Simulation summary

Hf2ZrTiSi4 in Pm, under +4.5% of biaxial strain in the (001) plane (on the ordered crystal's own axes) by GGA-PBE -> density of electronic states g(E) within roughly 0.4 eV on either side of the Fermi level 0.336 states/eV per atom
Li2HfWO6 in R3, neutral Li monovacancy (V_Li) (3-fold site), supercell of 40 atoms by GGA-PBE -> total spin moment m_s of the cell 0.999 μ_B, maximum spin magnetic moment on a single atom 0.121 μ_B
SnPbGe6S3Se5, two-dimensional crystal by HSE (remark: doubtful) -> electron affinity χ 3.49 eV
BaPCl in Cc by GGA-PBEsol (remark: doubtful) -> effective mass of electrons 0.51 m₀
InGa3Te4 in P3m1, Cl-for-Te substitution (Cl_Te) (site 4 of 4), 25% Cl-doped, under +2% (0001) epitaxial strain by PBE+D3(BJ) (remark: doubtful) -> total spin moment m_s of the cell 0.248 μ_B, maximum spin magnetic moment on a single atom 0.050 μ_B
Na3AlGeSe in Cc, neutral Al monovacancy (V_Al), 24-atom host supercell, chemical potentials taken from the elemental phases by GGA-PBEsol -> formation energy 0.96 eV
cubic Ag2O (111) in Pn-3m, 5.4-Å-thick slab by LDA (remark: doubtful: it includes the strain energy of another functional's geometry) -> γ_surf 0.79 J/m2
CsCl-type RuSi in Pm-3m, Pd substituting for Ru, 12.5% Pd by GGA-PBE -> density of electronic states g(E) within roughly 0.4 eV on either side of the Fermi level 0.365 states/eV per atom
AuCuO in Cmme, Zn-for-Au substitution (Zn_Au), site fraction 1/8 by LDA -> substitution energy -0.96 eV
hexagonal GaTe in P63/mmc, sheet, 4 layers by PBE+D3 -> electron affinity χ 4.24 eV
SrTiO3 in P4/mmm, Bi-for-Ti substitution (Bi_Ti), biaxial ε_∥ = -0.75% on (001), doping level 1/8 by GGA-PBEsol -> substitution energy 9.34 eV
M'-LuTaO4 (010) in P2/c, 10.8-Å-thick slab by GGA-PBE -> valence band maximum below the vacuum level 7.73 eV
Ge5Si2C3 (11-20) in R3m, 6.9-Å-thick slab by LDA -> valence band maximum below the vacuum level 4.72 eV
Li5Mg (10-10) in P-62m, 9.1-Å-thick slab by GGA-PBEsol -> γ_surf 0.55 J/m2
ZrSnSe4 in P2/m, two-dimensional crystal, layer count 1 by LDA -> density of electronic states g(E) within roughly 0.2 eV on either side of the Fermi level 0.231 states/eV per atom
CaCoNiP2 (100) in I-4m2, 3.8-Å-thick slab by GGA-PBEsol -> density of electronic states g(E) within roughly 0.2 eV on either side of the Fermi level 0.713 states/eV per atom, maximum spin magnetic moment on a single atom 0.001 μ_B
Zr3MoC4 in C2/m, (010) surface, 8.1 Å film by r2SCAN+rVV10 -> vacuum work function 3.31 eV
BTaO4 (110) in I41/amd, 4.4-Å-thick slab by GGA-PBEsol -> electron affinity χ 4.98 eV
ZnCdBi4O12 in Pm by r²SCAN -> formation energy -0.94 eV atom⁻¹
SnGeSi2O8 in Cmm2, neutral O interstitial, 24-atom cell, from the pure elements by MACE-MPA-0+D3(BJ) (machine-learned potential) -> formation energy 3.03 eV
WMo (010) in Imma, 4.4-Å-thick slab by GGA-PBEsol -> vacuum work function 4.60 eV
Fe5Co4Ni in P4/mmm by SevenNet-l3i5 (machine-learned potential) (remark: doubtful: it relaxed to a cell whose proportions differ from the given one's by over 8%) -> elastic stiffness constant C44 130.4 GPa
GeSiO4 in Cmmm, F-for-O substitution (F_O) (next to 1 Ge and 2 Si), site fraction 1/16 by GGA-PBEsol -> length of lattice vector a 6.080 Å, unit-cell edge length b 6.297 Å, cell length c 2.841 Å, average distance from the dopant site to its 3 nearest neighbors 2.050 Å, relative change in mean atomic volume 4.103 %
CrNb2CN2 (010) in Imm2, 8.6-Å-thick slab by SevenNet-0 (machine-learned potential) -> γ_surf 0.85 J/m2
InB2Al3P6 in Cm by GGA-PBEsol -> mass density 3.142 g cm⁻³, average nearest-neighbor distance ⟨d_NN⟩ 2.157 Å, length of lattice vector a 13.96 Å, unit-cell edge length b 3.623 Å, cell length c 8.732 Å, angle between the a and c axes of the conventional cell 105.3 °
ε-FeSi (001), 8.8-Å-thick slab by r²SCAN (remark: doubtful) -> vacuum work function 4.61 eV
Cd5SeTe4 in Cm by PET-MAD-S 1.6 (machine-learned potential) -> mean atomic volume 33.9 A^3/atom
Hf4ZrN5 (010) in Immm, 9.1-Å-thick slab by GGA-PBE -> vacuum work function 2.21 eV
half-Heusler LuPtBi (110) in F-43m, 11.8-Å-thick slab by GGA-PBE -> average nearest-neighbor distance ⟨d_NN⟩ 2.825 Å, film thickness (nucleus to nucleus) 9.925 Å, smallest interatomic separation 2.698 Å
Ba3Sr in Fm-3m by GGA-PBE -> theoretical energy band gap 0.00 eV
MnFe2Ni3 (110) in Pmmm, 8.1-Å-thick slab by MACE-MPA-0 (machine-learned potential) -> γ_surf 2.12 J/m2
Al2NP in P3m1 by GGA-PBE (remark: doubtful) -> elastic stiffness constant C44 52.10 GPa, Poisson's ratio (Voigt–Reuss–Hill average) 0.280, empirically estimated Vickers hardness 8.692 GPa, longitudinal sound speed in the polycrystalline material 8.357 km s⁻¹, polycrystalline transverse sound velocity 4.623 km s⁻¹, Debye temperature from elastic constants 618.4 K